Simulation summary

| Crystal | Symmetry | Case | Theory | Energy of formation [eV/atom] |
|---|---|---|---|---|
| CaNF | C2 | - | r²SCAN | -2.43 |
| ZrAg5As2 | P21/m | ISPIN = 1 | r²SCAN+rVV10 | -0.27 |
| RhTaMoO7 | P21 | - | r²SCAN+rVV10 | -2.13 |
| Zn3O | C2 | - | r²SCAN | -0.79 |
| ZnNiZrO5 | P-1 | - | r²SCAN+U | -2.08 |
| Ag2ZnSnS3 | P21 | - | r²SCAN+rVV10 | -0.47 |
| MgSi5 | P21/m | - | r²SCAN | 0.01 |
| BaAlSn3 | Cm | - | r²SCAN | -0.41 |
| Cs2Ag2PaTe4 | C222 | - | r²SCAN+rVV10 | -0.82 |
| SbSe3 | R-3 | - | r²SCAN+rVV10 | -0.04 |
| KNaHgGe | P21/m | - | r²SCAN+rVV10 | -0.20 |
| Ga2SiN3 | Imm2 | - | r²SCAN | -0.79 |
| Sr2Mn2NCl5 | P-421m | - | r²SCANh | -2.06 |
| SrCuCrF6 | P21 | - | r²SCAN+U | -3.03 |
| CrVTe4 | P21/c | - | r²SCAN+rVV10 | -0.45 |
| Co2PtB | Cmcm | - | r²SCAN | -0.12 |
| BaTiSnO5 | Pbam | ISPIN = 1 | r²SCAN | -2.74 |
| Ti6Cr6SnGe5 | P21/m | - | r²SCAN | -0.37 |
| PbAuInO5 | P4212 | - | r²SCAN+rVV10 | -1.01 |
| Y2RuO5 | P21/c | - | r²SCAN+rVV10 | -2.90 |
| TlCrTe2 | Fd-3m | - | r²SCAN+rVV10 | -0.37 |
| Hf3O4 | P21 | - | r²SCAN | -3.19 |
| K6Hg3PbSn2 | Cmcm | - | r²SCAN+rVV10 | -0.29 |
| thorium(IV) selenide | P-62m | - | r²SCAN | -2.01 |
| ZnSnSiO5 | P-1 | - | r²SCAN+rVV10 | -2.23 |
| V6AsP | Pm-3 | - | r²SCAN | -0.62 |
| Cu2Ga | P63/mmc | no spin | r²SCAN | -0.07 |
| Ba4Au2BiSb | P4/mmm | - | r²SCAN+rVV10 | -1.06 |
| Ba3Ni2SeO9 | R3m | - | r²SCAN+U | -1.93 |
| IrMo3Te5 | C2/m | - | r²SCAN+rVV10 | -0.22 |
| AlWO5 | P-3 | - | r²SCAN+rVV10 | -2.46 |
| PtZrIrS5 | P2/m | ISPIN = 1 | r²SCAN+rVV10 | -0.94 |